With LC-ωPBE, we obtain for an O vacancy near the interface of SiO2 on Si0.75Ge0.25(001) strained to Si (5.7 Å into the amorphous SiO2 from interface 1, total charge 0, reaction: Si-Si + a free H atom → Si• + H-Si, or a bridge of H) (remark: one path at one site in one model; may include a change elsewhere in the stack; not checked against measurements) an E_init relative to the isolated neutral site and a free H atom of 0.03 eV, an energy of the TS with respect to the neutral site alone and an isolated hydrogen atom of 0.08 eV and a ΔE_FS vs. the neutral site and an isolated H atom of -2.18 eV.